1. vacuum-separated ZrO2 (110) slab containing 6 cation planes and constructed from the tetragonal structure (space group P42/nmc), reference cell for hkl: 3.6 × 3.6 × 5.2 Å, adsorbate loading per face: 3 H2O per 26 Å²: one-shot HSE06 on r2SCAN+rVV10 orbitals and geometries (remark: not checked against measurements; some molecules are loosely bound and turn easily; sensitive to the arrangement of H; the k-mesh can miss a band edge) ionisation energy I (mean of top and bottom faces) 6.82 eV, electron affinity averaged over both surfaces 0.94 eV, theoretical band-gap energy (counting any surface states) 5.88 eV
2. vacuum-separated HfO2 (110) slab containing 2 cation planes and constructed from the tetragonal structure (space group P42/nmc), reference cell for hkl: 3.6 × 3.6 × 5.2 Å, adsorbate loading per face: 2 H2O per 26 Å²: r2SCAN+rVV10 (remark: not checked against measurements; sensitive to the arrangement of H; the k-mesh can miss a band edge) ionisation energy I (mean of top and bottom faces) 5.55 eV, electron affinity averaged over both surfaces 0.71 eV, theoretical band-gap energy (counting any surface states) 4.84 eV